| Compound | Case | Functional | Remark | Result |
|---|---|---|---|---|
| bare W(110) | tris(cyclopentadienyl)lanthanum adsorbed on a full inhibitor layer of butanethiol (bound by BuSH → C4H9S* + ½ H2; 6.1 per nm²), less one molecule per cell,, 1.48 nm² cell | rev-vdW-DF2//r²SCAN+rVV10 | not checked against measurements; the reference layer relaxed to a lower form | molecular adsorption energy (negative if bound) -0.70 eV |
| wurtzite CoO(0001) with 5.7 bridging OH per nm² (a model of cobalt's native oxide) | reaction O-[C4H12NSi]* + Hf(NMe2)4 → O-Hf(NMe2)3* + [C4H12NSi]NMe2 (Hf(NMe2)4 = tetrakis(dimethylamido)hafnium) at a full inhibitor layer of bis(dimethylamino)dimethylsilane (bound by SiMe2(NMe2)2 + H* → SiC4H12N* + C2H7N; 2.8 per nm²), 1.40 nm² cell, gas at 10 Pa | transition-state theory on HSE06-D3(BJ)//r²SCAN+rVV10 | not checked against measurements; from a constrained structure, not a true saddle; other bonds change too; the final products' energy is unknown; with estimated vibrations | log₁₀ of the net reaction rate per surface site (s⁻¹) at 150 °C, side reactions ignored -57.2; log₁₀ of the net reaction rate per surface site (s⁻¹) at 250 °C, side reactions ignored -47.3; log₁₀ of the net reaction rate per surface site (s⁻¹) at 350 °C, side reactions ignored -40.5 |
| GaN(0001), with OH on three in four of the top Ga atoms and H2O on the rest | reaction O-H* + MoO2Cl2 → O-MoOCl2(OH)*, 1.05 nm² cell | rev-vdW-DF2//r²SCAN+rVV10 | r2SCAN+rVV10 missed its lab check on barriers; other bonds change too; the polar slab has an unscreened field; the slab has a lower form | E$_{TS}$ relative to the separated reactants -0.47 eV |
| a-HfO$_{2}$ with an OH site density of 6.7 sites/nm² | reaction O-H* + Hf(OiPr)4 → O-Hf(OiPr)3* + iPrOH (Hf(OiPr)4 = tetraisopropoxohafnium) at a full inhibitor layer of bis(dimethylamino)dimethylsilane (bound by SiMe2(NMe2)2 + H* → SiC4H12N* + C2H7N; 1.7 per nm²), less one molecule per cell,, 1.19 nm² of surface per supercell | r²SCAN+rVV10 | one patch of a glass that a learned potential made | TS H···O distance, shorter reacting contact 1.18 Å; longer reacting H-O distance at the transition state 1.25 Å; TS Hf···O distance, shorter reacting contact 2.18 Å; longer reacting Hf-O distance at the transition state 2.23 Å |
| bare TiN(100) | reaction RuCpEt(CO)2 → Ru(C5H5)Et(CO)* + CO* (RuCpEt(CO)2 = dicarbonyl(cyclopentadienyl)(ethyl)ruthenium) at a full inhibitor layer of acetylacetone (enol) (bound by Hacac → C5H7O2* + ½ H2; 3.4 per nm²), less one molecule per cell,, 1.78 nm² cell, gas at 10 Pa | transition-state theory on rev-vdW-DF2//r²SCAN+rVV10 | not checked against measurements; an unconfirmed saddle; its electronic state is in doubt; with estimated vibrations | log10 of the surface reaction rate constant relative to the adsorbed state, k in s⁻¹, T = 250 °C -7.7 |
| bare Ru(0001) | reaction Ru(EtCp)2 → C14H17Ru* + H* (by C-H scission; Ru(EtCp)2 = bis(ethylcyclopentadienyl)ruthenium) at a full inhibitor layer of butyl(dimethylamino)dimethylsilane (bound by SiMe2(nBu)(NMe2) → SiC8H20N* + ½ H2; 1.9 per nm²), less one molecule per cell,, 1.57 nm² cell, gas at 10 Pa | transition-state theory on optB88-vdW//r²SCAN+rVV10 | not checked against measurements; an unconfirmed saddle; the inhibitors move aside, over an unknown barrier; with estimated vibrations | log₁₀ of the net reaction rate per surface site (s⁻¹) at 150 °C, side reactions ignored 1.7; log₁₀ of the net reaction rate per surface site (s⁻¹) at 250 °C, side reactions ignored 2.1; log₁₀ of the net reaction rate per surface site (s⁻¹) at 350 °C, side reactions ignored 1.6 |
| a-SiO$_{2}$ with an OH site density of 4.1 sites/nm² | reaction O-H* + Si(NCO)4 → O-Si(NCO)3* + HNCO at a full inhibitor layer of (dimethylamino)trimethylsilane (bound by SiMe3(NMe2) + H* → SiC3H9* + C2H7N; 2.8 per nm²), supercell area 1.45 nm², p$_{gas}$ = 10 Pa | transition-state theory on optB88-vdW//r²SCAN+rVV10 | not checked against measurements; one patch of a glass that a learned potential made; the slab has a lower form; with estimated vibrations | log10 of the surface reaction rate constant relative to the adsorbed state, k in s⁻¹, T = 250 °C -14.5 |
| amorphous Si$_{3}$N$_{4}$ with surface densities of 4.3 NH$_{2}$ and 4.3 NH per nm² | reaction [C6H12BO2]* + Ru(tmm)(CO)3 → [C6H12BO2]Ru(tmm)(CO)2* + CO (Ru(tmm)(CO)3 = tricarbonyl(trimethylenemethane)ruthenium) at a full inhibitor layer of pinacolborane (bound by HBpin + H* → BC6H12O2* + H2; 1.7 per nm²), 1.16 nm² of surface per supercell | rev-vdW-DF2//r²SCAN+rVV10 | not checked against measurements; its edge-sharing tetrahedra may be unusually reactive; one patch of a glass that a learned potential made; the slab has a lower form | E$_{TS}$ relative to the separated reactants 1.80 eV; activation energy from the adsorbed state 2.27 eV; reaction energy with the products still adsorbed, referenced to the separated reactants 1.38 eV; reaction energy from the separated reactants to the separated products 1.39 eV |
| (110)-oriented Mo with a (2×1) superstructure of O in threefold hollows (one O per two surface Mo atoms) | reaction Hf(NMe2)4 → HfC6H18N3* + C2H6N* (Hf(NMe2)4 = tetrakis(dimethylamido)hafnium) at a full inhibitor layer of butanethiol (bound by BuSH → C4H9S* + ½ H2; 5.0 per nm²), less one molecule per cell,, supercell area 1.82 nm², p$_{gas}$ = 10 Pa | transition-state theory on r²SCAN+rVV10 | not checked against measurements; from a constrained structure, not a true saddle; the final products' energy is unknown; the inhibitors move aside, over an unknown barrier; the reference layer relaxed to a lower form; with estimated vibrations | log₁₀ of the net reaction rate per surface site (s⁻¹) at 150 °C, side reactions ignored -36.2; log₁₀ of the net reaction rate per surface site (s⁻¹) at 250 °C, side reactions ignored -30.7; log₁₀ of the net reaction rate per surface site (s⁻¹) at 350 °C, side reactions ignored -27.0 |
| native oxide of molybdenum, modeled as amorphous MoO$_{3}$ with 4.1 OH per nm² | tricarbonyl(trimethylenemethane)ruthenium adsorbed on a full inhibitor layer of pyridine (bound by pyridine → C5H4N* + H*; 2.0 per nm²), 1.46 nm² of surface per supercell | HSE06-D3(BJ)//r²SCAN+rVV10 | not checked against measurements; a structure isn't fully relaxed; one patch of a glass that a learned potential made | molecular adsorption energy (negative if bound) -0.95 eV |
| clean Cu(111) surface | reaction SiH2(NEt2)2 → C8H21N2Si* + H* (by C-H scission; SiH2(NEt2)2 = bis(diethylamino)silane) at a full inhibitor layer of butanethiol (bound by BuSH → C4H9S* + ½ H2; 6.1 per nm²), less one molecule per cell,, supercell area 1.48 nm², p$_{gas}$ = 10 Pa | transition-state theory on rev-vdW-DF2//r²SCAN+rVV10 | not checked against measurements; an unconfirmed saddle; with estimated vibrations | Arrhenius activation energy referenced to the adsorbed state at 250 °C 2.33 eV; log10 of the surface reaction rate constant relative to the adsorbed state, k in s⁻¹, T = 250 °C -10.2; lg(k$_{rev}$/s⁻¹), T = 250 °C 9.0; log10 of the reaction probability at 250 °C -24.7 |
| clean Co(0001) surface | reaction C4H10O3P* + H2 → BuPO3H2 + H* at a full inhibitor layer of butylphosphonic acid (bound by BuPO3H2 → PC4H10O3* + ½ H2; 5.4 per nm²), supercell area 1.47 nm², p$_{gas}$ = 10 Pa | transition-state theory on optB88-vdW//r²SCAN+rVV10 | r2SCAN+rVV10 missed its lab check on layers' densities and losses | lg(k$_{rev}$/s⁻¹), T = 250 °C 8.8; Arrhenius activation energy for product desorption into the gas phase at 250 °C 1.29 eV; base-10 logarithm of the product desorption rate constant in s⁻¹ at 250 °C 9.4; log10 of the reaction probability at 250 °C -12.0 |